{"compound": "PdNi2", "space_group": "I4/mmm", "system": "spins ferromagnetic", "method": "GGA-PBEsol", "remark": "doubtful: it includes the strain energy of another functional's geometry", "enthalpy of formation [eV atom⁻¹]": 0.06}
{"compound": "AgAsS₂", "space_group": "R-3m, No. 166", "method": "SCAN", "remark": "doubtful: it includes the strain energy of another functional's geometry", "enthalpy of formation [eV atom⁻¹]": -0.11}
{"compound": "K2WCl6", "space_group": "Fm-3m", "method": "GGA-PBEsol", "remark": "doubtful: it includes the strain energy of another functional's geometry", "enthalpy of formation [eV atom⁻¹]": -1.38, "experiment": "formation enthalpy = -1380 kJ/mol (single crystal, 298 K)"}
{"compound": "SnSiS₄", "space_group": "I-4, No. 82", "method": "LDA", "enthalpy of formation [eV atom⁻¹]": -0.59}
{"compound": "ZrPtP₂I₂", "space_group": "Pm, No. 6", "method": "PBE+D3(BJ)", "enthalpy of formation [eV atom⁻¹]": -0.58}
{"compound": "potassium lutetium copper iodide K₂LuCuI₆", "space_group": "Fm-3m, No. 225", "method": "GGA-PBE", "enthalpy of formation [eV atom⁻¹]": -1.19}
{"compound": "WMoS₂Se₂", "space_group": "Pm, No. 6", "method": "optB88-vdW", "remark": "doubtful: it includes the strain energy of another functional's geometry", "enthalpy of formation [eV atom⁻¹]": -0.81}
{"compound": "In3PAsSb", "space_group": "Cm", "method": "PBE+D3(BJ)", "remark": "doubtful: it includes the strain energy of another functional's geometry", "enthalpy of formation [eV atom⁻¹]": -0.13}
{"compound": "Pd-Cu-Sn-Bi compound PdCuSnBi", "space_group": "P3m1, No. 156", "method": "LAK", "remark": "doubtful: it includes the strain energy of another functional's geometry", "enthalpy of formation [eV atom⁻¹]": 0.01}
{"compound": "MoPF", "space_group": "P-6m2, No. 187", "method": "rev-vdW-DF2", "enthalpy of formation [eV atom⁻¹]": -0.65}
{"compound": "Zn-Pb-Bi compound Zn₂PbBi", "space_group": "Pm, No. 6", "method": "GGA-PBEsol", "enthalpy of formation [eV atom⁻¹]": 0.16}
{"compound": "YGe₂SbTe₅", "space_group": "P3m1, No. 156", "system": "ordered P3m1 structure with 10% unlike-atom pairs", "method": "r²SCAN", "remark": "doubtful: it includes the strain energy of another functional's geometry", "enthalpy of formation [eV atom⁻¹]": -0.42}
{"compound": "lithium chromium cobalt phosphide Li₂CrCoP₂", "space_group": "P-4m2, No. 115", "method": "GGA-PBE", "enthalpy of formation [eV atom⁻¹]": -0.64}
{"compound": "TiTaSe4", "space_group": "Cmmm", "method": "MACE-MPA-0 (machine-learned potential)", "enthalpy of formation [eV atom⁻¹]": -0.80}
{"compound": "calcium lanthanum niobium oxide Ca₂LaNbO₆", "space_group": "Pmm2, No. 25", "method": "GGA-PBEsol", "enthalpy of formation [eV atom⁻¹]": -2.93}
{"compound": "potassium lead tin fluoride K₂PbSnF₆", "space_group": "P4/mmm, No. 123", "method": "GGA-PBEsol", "enthalpy of formation [eV atom⁻¹]": -2.38}